Computed values

When AlAu4Zn2 (I4/mmm) (+2.4% (001) biaxial strain) is calculated with LDA, the DOS near E_F (about ±0.2 eV) is 0.302 states/eV per atom.
We ran WC on HfSiSm (I4/mmm) and found that its DOS near E_F (about ±0.2 eV) is 3.288 states/eV per atom, its spin polarization around the Fermi energy is 79.05 % and its largest local spin magnetic moment μ_spin is 5.647 Bohr magnetons.
We ran PBEsol on AgPt6Ti (P4/mmm) and found that its DOS near E_F (about ±0.2 eV) is 0.820 states/eV per atom.
When Co3MoRu6 (P3m1) is calculated with PBEsol, the DOS near E_F (about ±0.2 eV) is 1.005 states/eV per atom, the spin polarization around the Fermi energy is -7.24 % and the largest local spin magnetic moment μ_spin is 1.430 Bohr magnetons.